BaAgSeF (P4/nmm) by DFT-LDA → lowest Γ-point phonon frequency excluding acoustic modes (imaginary reported as negative) 56.85 cm^-1
Ti₄ZrMo₃C₄ (R3m) by DFT (PBEsol) → lowest Γ-point phonon frequency excluding acoustic modes (imaginary reported as negative) 145.7 cm^-1
MgZn4S5 (I-4) by PET-OMAD-S (machine-learned potential) → lowest Γ-point phonon frequency excluding acoustic modes (imaginary reported as negative) 91.83 cm^-1
TiF (R-3m) by HSE06+D3(BJ) → lowest Γ-point phonon frequency excluding acoustic modes (imaginary reported as negative) 172.8 cm^-1